First-principles data

Formula  Space group  Method  Calculated energy gap [eV]
Ir1 Ru1 Y1  Imma  DFT-HSE06  0.00
AlNb(PO4)2(SO4)  Cc  DFT-r2SCAN  3.26
Cr1 F6 Mg1  R3̄  DFT-HSE06  3.12
C₅H₈N₂  P2₁/c  DFT-HSE06  5.68
Gd2 O7 Pd2  Fd3̄m  DFT-HSE06  2.43
Ca3Fe7Si6O24  P1  DFT-HSE06  2.24
As1 I6 Li2 Na1  R3  DFT-HSE06  3.10
Au1 Br3 Cl2 Rb6  C2/m  DFT-HSE06  4.06
HfNb2Pd  P4mm  DFT-r2SCAN  0.00
AgPbBr4  P21/c  r2SCAN+rVV10  0.00
Ca3 Mg1 Mn1 O6  R3̄c  DFT-HSE06  4.38
Pb1 Sr2  Pnma  DFT-HSE06  0.26